According to BEEF-vdW on rev-vdW-DF2 geometries, an ordered monolayer of the alkyne C14H26 (Ge-H* + R-C≡CH → Ge-CH=CHR*, R = dodecyl) on (111)-oriented germanium passivated with one hydrogen atom on each topmost atom (areal density 4.81 nm⁻², 2-molecule supercell) (remark: this kind of calculation missed its lab check; such changes were mostly too negative) has a change in work function on coating (the step in the vacuum level, with no band bending) of -1.10 eV. According to HSE06 hybrid DFT, the calcium-copper pair (Ca_{Hf}–Cuᵢ) in baddeleyite-type HfO₂ (charge 0, spin 1/2, about C1 symmetry, nucleus: O with 1 Cu at 1.90 Å, 2 Hf at 2.06 to 2.14 Å and 1 Ca at 2.33 Å, 1.9 Å from the atom with the most spin) has an isotropic ¹⁷O hyperfine coupling a of -43.9 MHz, an axial ¹⁷O hyperfine coupling b (A∥ = a + 2b) of -14.7 MHz, a quadrupole coupling eQVzz/h of ¹⁷O of -3.70 MHz, a field-gradient asymmetry η of 0.44, a net spin on the atom (in its Voronoi cell) of 0.083 electrons and a net s spin on the atom (in its PAW sphere) of 0.006 electrons.